PET-OMAD-S (machine-learned potential) predicts that neutral antisite C on the N sublattice in orthorhombic Ti$_2$CN [Pmmn] (32-atom supercell, elemental reference states) has a defect formation energy of 2.10 eV. PBE+D3(BJ) predicts that a nanosheet of rhombohedral InGaS$_2$ [R3m] (layer count 4) (remark: doubtful) has an electron affinity of 4.28 eV. DFT-PBE predicts that the (001) surface of MoGe [P213] (7.5 Å film) has a work function of 4.18 eV. DFT-PBEsol predicts that the (0001) surface of Lu [P63/mmc] (13.4 Å film) has a computed band gap of 0.00 eV. Experimentally, bulk Lu (P63/mmc) has a band gap of 0 eV (a metal, no gap). PET-OMat-S (machine-learned potential) gives rhombohedral MgNiO$_2$ [R$\bar{3}$m] a volume of 9.5 Å³/atom. SevenNet-l3i5 (machine-learned potential) predicts that monoclinic Co$_3$Cu$_2$ [C2/m] (remark: without LO-TO splitting) has a top optical phonon of 266 cm-1. DFT-PBE gives a neutral Cu monovacancy in 3R-CuScO$_2$ (28-atom supercell, elemental reference states) (remark: doubtful: it includes the strain energy of another functional's geometry) a defect formation energy of 1.12 eV. PET-OMat-S (machine-learned potential) predicts that rhombohedral Sn$_3$SiGeC$_3$ [R3m] has a volume of 17.5 Å³/atom. DFT-PBE gives a neutral In monovacancy in trigonal InGaN$_2$ [P3m1] (biaxial ε$_∥$ = -1%, (0001) plane in the ordered lattice's basis, cell size 36 atoms) a mean outward shift of the defect site's first shell of neighbours of 0.067 Å and a largest shift of a host atom of 0.253 Å. PBE0@PBE gives tetragonal La$_5$Y$_3$O$_8$H$_8$ [P$\bar{4}$m2] a computed band gap of 4.27 eV. DFT-r2SCAN gives monoclinic GaAlPAs [Cm] a computed band gap of 1.69 eV. DFT (LDA) gives a Sn atom occupying a Ga lattice site (site 1 of 2) in ζ′-Ag$_2$Ga (1 out of 9) a density of states within about 0.4 eV of the Fermi level of 0.304 states/eV per atom. MACE-MPA-0+D3(BJ) (machine-learned potential) predicts that α-PbO2-type SnO$_2$(100) surface (film thickness 9.6 Å) has a surface energy of 1.95 J/m2. DFT-r2SCAN predicts that tetragonal TaTe$_4$(110) surface [P4/mcc] (film thickness 9.2 Å) (remark: doubtful: it includes the strain energy of another functional's geometry) has a surface energy of 0.17 J/m2. DFT-PBE gives α-Ga(001) surface (film thickness 4.6 Å) a mean distance to the nearest neighbour of 2.540 Å, a distance between the film's outermost nuclei of 2.401 Å and a shortest distance between two atoms of 2.540 Å. DFT-PBE predicts that orthorhombic Li$_2$GeO$_3$(110) surface [Cmc2$_1$] (film thickness 14.3 Å) has an ionization energy of 5.99 eV. DFT-r2SCAN gives cubic MnCoSn$_2$ [Fm$\bar{3}$m] (remark: not the ground state) a density of states within about 0.4 eV of the Fermi level of 0.758 states/eV per atom, a spin polarisation near the Fermi level of -45.21 % and a largest spin moment on one atom of 3.877 μB. DFT-PBEsol gives orthorhombic CsRb$_5$Au$_2$Ge$_8$ [Pmm2] a volume of 32.6 Å³/atom. DFT-r2SCAN predicts that a neutral Ta vacancy (site 2 of 2) in CaZrTa2O8 [C2] (24-atom cell) (remark: doubtful) has a net spin moment of the cell of 4.998 μB and a largest spin moment on one atom of 0.931 μB. TPSS gives orthorhombic GaAl$_2$Sb$_3$(010) surface [Imm2] (film thickness 19.8 Å) an ionization energy of 4.73 eV. DFT-PBE gives rhombohedral BaSrF$_4$(11$\bar{2}$0) surface [R$\bar{3}$m] (film thickness 6.4 Å) a surface energy of 0.46 J/m2. rigid-ion Morse (force field) gives GeSi3O8 [P2/m] a shear modulus (Hill average) of 145.5 GPa and a Young's modulus (Hill average) of 375.5 GPa. DFT-r2SCAN predicts that rhombohedral GaAlO$_3$(11$\bar{2}$0) surface [R$\bar{3}$] (film thickness 9.9 Å) has an ionization energy of 7.33 eV. rSCAN gives a nanosheet of Ge$_2$S$_2$TeSe (remark: doubtful) a work function of 4.90 eV. DFT (LDA) gives orthorhombic NbWO$_4$(100) surface [Cmmm] (film thickness 13.9 Å) a density of states within about 0.2 eV of the Fermi level of 0.511 states/eV per atom. PBE+rVV10L gives trigonal Sn$_3$CGe$_2$ [P3m1] (remark: doubtful: it includes the strain energy of another functional's geometry) an energy of formation of 0.47 eV/atom. DFT-PBEsol predicts that monoclinic Cd$_3$ZnSe$_4$ [Pc] has an energy of formation of -0.58 eV/atom. DFT (LDA) predicts that a sheet of Ge8S2Te5Se (remark: doubtful) has an electron affinity of 3.66 eV. HSE06@PBE gives rhombohedral Mg$_2$AlNbO$_6$ [R3] a computed widest gap near the Fermi level of 6.022 eV and a computed gap between filled and empty levels of 6.022 eV. r²SCAN+D3(BJ) gives a sheet of Hf4S5Se3 [Cm] (1 layer) a mean distance to the nearest neighbour of 2.563 Å, a height between the outermost atoms of 3.319 Å, a lattice constant a of 3.677 Å and a lattice constant b of 12.70 Å. HSE06@PBE predicts that tetragonal CsPbBr$_2$Cl [P4/mmm] has a computed band gap of 2.21 eV. Experiment gives CsPbBr2Cl (phase not stated) a band gap of 2.57 eV (polycrystal). RPBE gives orthorhombic In$_2$SeS(100) surface [Pmn2$_1$] (film thickness 6.0 Å) (remark: doubtful: it includes the strain energy of another functional's geometry) a surface energy of 0.36 J/m2.